DFT results

Task: estimate the r2SCAN+rVV10 result for HgI2 on MgAl2Se4.
Answer: adhesion energy 8.88 meV/Å^2, d_interlayer 3.68 Å and interface dipole (ID) 0.0548 eV

Task: estimate the r2SCAN+rVV10 result for tungsten ditelluride/WSTe bilayer.
Answer: adhesion energy 17.8 meV/Å^2, d_interlayer 3.94 Å and interface dipole (ID) 0.0457 eV

Q: What does r2SCAN+rVV10 give for LaOI on PtSSe?
A: The adhesion energy is 11.6 meV/Å^2, the d_interlayer is 3.69 Å and the interface dipole (ID) is -0.116 eV.

Task: estimate the r2SCAN+rVV10 result for Mo0.5W0.5Te2/germanium monohydride bilayer.
Answer: adhesion energy 9.91 meV/Å^2, d_interlayer 2.90 Å and interface dipole (ID) -0.00434 eV